{"formula": "CoZn3YO6", "sg": "R3m", "xc": "PBE+U", "magnetization M [μB/atom]": 0.00}
{"formula": "CrCeBa2S6", "sg": "P4/mmm", "xc": "r2SCAN+rVV10", "magnetization M [μB/atom]": 0.32}